When SrCaHf2O6 in Imm2 is calculated with PBEsol, the mean atomic volume is 13.1 Å3/atom. When WGa₂ in Cmcm, orthorhombic is calculated with HSE12s, the bulk modulus is 183 GPa. We ran PBEsol on HSE06 bands + spin-orbit coupling on YSc₂InN₄ in I4/mmm, tetragonal (+1% uniaxial deformation along [110]) and found that its orientation-averaged electron mobility at 300 K is 216.7 cm² V⁻¹ s⁻¹ and its electron mobility μe in the loading direction at T = 300 K is 297.9 cm² V⁻¹ s⁻¹. We ran r2SCAN on LaBN₂ in R-3m, rhombohedral and found that its E_f is -1.53 eV/atom. We ran PBEsol on GaInAl₂O₆ in P-3m1, trigonal and found that its conduction-band effective mass is 0.28 mₑ. When CsZnCdBO₃Cl₂ in R3, rhombohedral is calculated with r2SCAN, the volumetric mass density is 3.252 g cm⁻³, the mean nearest-neighbor separation is 1.978 Å, the a is 5.138 Å, the c lattice constant is 29.50 Å, the mean interatomic distance between zinc and its 3 nearest neighbouring atoms is 1.947 Å and the mean interatomic distance between cadmium and its 3 nearest neighbouring atoms is 2.182 Å. When Pb3SnSeTe3 in P4/mmm (+2% biaxial strain in the (001) plane) is calculated with GAM, the mean atomic volume is 38.0 Å3/atom. We ran r2SCAN on Al₂Ga₂Sb₃P in Cmm2, orthorhombic and found that its E_f is -0.29 eV/atom.